Simulation summary

[SevenNet-l3i5 (machine-learned potential)] Fe2GeO5 in #63: minimum optical phonon frequency ω_min at the Γ point (imaginary modes negative) = 104.8 cm^-1
[GGA-PBEsol] PdAuCuSn2 in #156: minimum optical phonon frequency ω_min at the Γ point (imaginary modes negative) = 37.40 cm^-1
[GGA-PBEsol] Ta3Ga2N in #213: minimum optical phonon frequency ω_min at the Γ point (imaginary modes negative) = 95.04 cm^-1
[SevenNet-0 (machine-learned potential)] Pt2NiCuAl6 in #8: minimum optical phonon frequency ω_min at the Γ point (imaginary modes negative) = 74.01 cm^-1